At the r2SCAN level, Au at an interstitial site (Au_i) in diamond cubic Si [Fd-3m, #227] (total magnetic moment 0 μB for q = +1 and 1 μB for q = 0) (remark: one charge is never the lowest (negative U); such values missed their lab check) shows a relaxation energy in charge state +1, from the equilibrium geometry of charge state 0 of 0.18 eV. At the r2SCAN level, Mo at an interstitial site (Mo_i) in m-HfO2 (total magnetic moment 1 μB for q = -3 and 0 μB for q = -4) (remark: one charge is never the lowest (negative U); one charge would lose its carrier to a band; from an extrapolated curve; such values missed their lab check) shows a relaxation energy in charge state -4, from the equilibrium geometry of charge state -3 of 0.88 eV and a Huang–Rhys factor in charge state -4, starting from the geometry of charge state -3 of 39. According to DD-r2SCAN, Ga substituting for Si (GaSi) in beta-Si3N4 [P6_3/m, #176] (total magnetic moment 1 μB for q = 0 and 0 μB for q = -1) (remark: from an extrapolated curve; such values missed their lab check) has a relaxation energy in charge state 0, from the equilibrium geometry of charge state -1 of 0.84 eV and a Huang–Rhys factor in charge state 0, starting from the geometry of charge state -1 of 13. At the r2SCAN level, Y substituting for Si (YSi) in low quartz (SiO2) (total magnetic moment 1 μB for q = 0 and 0 μB for q = -1) (remark: it has rearranged away from the named sites; such values missed their lab check) shows a relaxation energy in charge state 0, from the equilibrium geometry of charge state -1 of 0.54 eV, a Huang–Rhys factor in charge state 0, starting from the geometry of charge state -1 of 12, an energy of the effective phonon mode at charge 0, 1D configuration coordinate for the 0/-1 transition of 23 meV, a relaxation energy in charge state -1, from the equilibrium geometry of charge state 0 of 0.62 eV, a Huang–Rhys factor in charge state -1, starting from the geometry of charge state 0 of 14 and an energy of the effective phonon mode at charge -1, 1D configuration coordinate for the 0/-1 transition of 26 meV. At the r2SCAN level, the vacancy–Li complex (VO–LiZn) in InGaZnO4 [P2/m, #10] (cations ordered, O site, first shell of 3 In + 1 Zn with mean distance 2.12 Å, m_tot = 0 μB at q = +1 and 1 μB at q = 0, metastable (not lowest-energy) state at q = +1) (remark: one charge is never the lowest (negative U); one charge would lose its carrier to a band; from an extrapolated curve; such values missed their lab check) shows a relaxation energy in charge state 0, from the equilibrium geometry of charge state +1 of 0.75 eV and a Huang–Rhys factor in charge state 0, starting from the geometry of charge state +1 of 30. According to HSE06, a N-on-Al antisite (NAl) in 2H-AlN (total magnetic moment 1 μB for q = -1 and 2 μB for q = -2) (remark: such values missed their lab check) has a relaxation energy in charge state -1, from the equilibrium geometry of charge state -2 of 1.51 eV. At the DD-r2SCAN level, P substituting for O (PO) in bixbyite In2O3 [Ia-3, #206] (total magnetic moment 1 μB for q = +2 and 0 μB for q = +1) (remark: it has rearranged away from the named sites; one charge is never the lowest (negative U); such values missed their lab check) shows a relaxation energy in charge state +2, from the equilibrium geometry of charge state +1 of 0.85 eV, a Huang–Rhys factor in charge state +2, starting from the geometry of charge state +1 of 26, an energy of the effective phonon mode at charge +2, 1D configuration coordinate for the +2/+1 transition of 28 meV, a relaxation energy in charge state +1, from the equilibrium geometry of charge state +2 of 0.91 eV, a Huang–Rhys factor in charge state +1, starting from the geometry of charge state +2 of 26 and an energy of the effective phonon mode at charge +1, 1D configuration coordinate for the +2/+1 transition of 30 meV. According to HSE06, Ni at an interstitial site (Ni_i) in hexagonal GaN (total magnetic moment 1 μB for q = +1 and 0 μB for q = 0) (remark: such values missed their lab check) has a relaxation energy in charge state +1, from the equilibrium geometry of charge state 0 of 0.89 eV, a Huang–Rhys factor in charge state +1, starting from the geometry of charge state 0 of 34, an energy of the effective phonon mode at charge +1, 1D configuration coordinate for the +1/0 transition of 23 meV, a relaxation energy in charge state 0, from the equilibrium geometry of charge state +1 of 0.75 eV, a Huang–Rhys factor in charge state 0, starting from the geometry of charge state +1 of 26 and an energy of the effective phonon mode at charge 0, 1D configuration coordinate for the +1/0 transition of 25 meV. At the r2SCAN level, Ir substituting for Si (IrSi) in 4H-SiC [P6_3mc, #186] (Si(h) site, total magnetization 0 μ_B (q = +1) and 1 μ_B (q = 0)) (remark: such values missed their lab check) shows a relaxation energy in charge state +1, from the equilibrium geometry of charge state 0 of 0.27 eV, a Huang–Rhys factor in charge state +1, starting from the geometry of charge state 0 of 3.5, an energy of the effective phonon mode at charge +1, 1D configuration coordinate for the +1/0 transition of 68 meV, a relaxation energy in charge state 0, from the equilibrium geometry of charge state +1 of 0.28 eV, a Huang–Rhys factor in charge state 0, starting from the geometry of charge state +1 of 3.5 and an energy of the effective phonon mode at charge 0, 1D configuration coordinate for the +1/0 transition of 69 meV. At the HISS level, Ru on Ga's site in zinc-blende GaP [F-43m] (net spin 1 μB at charge 0 and 2 μB at charge -1) (remark: the spin is unsure; such values missed their lab check) shows a relaxation energy in charge state 0, from the equilibrium geometry of charge state -1 of 0.22 eV, a Huang–Rhys factor in charge state 0, starting from the geometry of charge state -1 of 11, an energy of the effective phonon mode at charge 0, 1D configuration coordinate for the 0/-1 transition of 19 meV, a relaxation energy in charge state -1, from the equilibrium geometry of charge state 0 of 0.22 eV, a Huang–Rhys factor in charge state -1, starting from the geometry of charge state 0 of 11 and an energy of the effective phonon mode at charge -1, 1D configuration coordinate for the 0/-1 transition of 19 meV. At the HSE06 level, a missing Si atom (VSi) in sinoite (Si2N2O) (spin magnetic moments of 0 and 1 μB in charge states 0 and -1, respectively, metastable in charge state 0) (remark: a lower electronic state was found; one charge is never the lowest (negative U); such values missed their lab check) shows a relaxation energy in charge state 0, from the equilibrium geometry of charge state -1 of 1.36 eV and a relaxation energy in charge state -1, from the equilibrium geometry of charge state 0 of 1.67 eV. According to DD-r2SCAN, C at an interstitial site (C_i) in monoclinic Ga2O3 (spin magnetic moments of 0 and 1 μB in charge states 0 and -1, respectively, metastable in charge state 0) (remark: a lower electronic state was found; such values missed their lab check) has a relaxation energy in charge state 0, from the equilibrium geometry of charge state -1 of 1.90 eV.